Calculated properties

VMo2Si6 (C222) by r2SCAN → G-modulus 169 GPa, Young's modulus (Y) 398 GPa, Poisson's coefficient ν 0.18, theoretical density 5.82 g/cc, hydrostatic bulk modulus 204 GPa, universal anisotropy 0.02
tetragonal Cu5GaP (#123) by r2SCAN → reflectivity (450 nm) 41 %, reflectivity (550 nm) 45 %, reflectivity (633 nm) 51 %, reflectivity (650 nm) 54 %
AgGaSiO4 (I-4) by r2SCAN → silicon 3p occupation number per atom 0.9, Si 3p-band center vs. VBM (occupied states) -4.94 eV, oxygen 2p occupation number per atom 5.1, O 2p-band center vs. VBM (occupied states) -3.51 eV
Sr3CaCu2 (C2/m) by r2SCAN → enthalpy of formation -0.04 eV per atom
monoclinic Ga2PdY8 (#12) by r2SCAN → single-crystal elastic constant C46 5.0 GPa
trigonal Cu2F9PdTl3 (#164) by HSE06 → theoretical E_g^dir 2.86 eV
Cu3TaTeSe2S (Cm) by r2SCAN → bulk modulus 39 GPa
monoclinic Mg8NiPt2 (#12) by r2SCAN → Re ε_r at 633 nm wavelength -15, imaginary relative permittivity (2nk) at 633 nm 18
tetragonal Fe2MoRh5 (#139) by r2SCAN → interband ε_2 at 0.5 eV 87, interband ε_2 at 0.75 eV 70, interband ε_2 at 1 eV 92, interband ε_2 at 1.25 eV 82, interband ε_2 at 1.5 eV 67, interband ε_2 at 2 eV 55
orthorhombic C3CdKN3O3 (#62) by HSE06 → theoretical VBM–CBM gap 5.73 eV
monoclinic Cu2La4Sn5 (#12) by r2SCAN → average interband ε₂ between 800 and 2500 nm 32
orthorhombic BaCoCm2O5 (#71) by r2SCAN+U → V_zz at the Ba nucleus -8.64 ×10²¹ V/m², quadrupole asymmetry parameter for barium 0.65, Ba quadrupolar coupling constant C_Q (absolute value) 49.3 MHz, highest pure quadrupole resonance frequency of barium 26.4 MHz, V_zz at the Co nucleus 11.9 ×10²¹ V/m², quadrupole asymmetry parameter for cobalt 0.36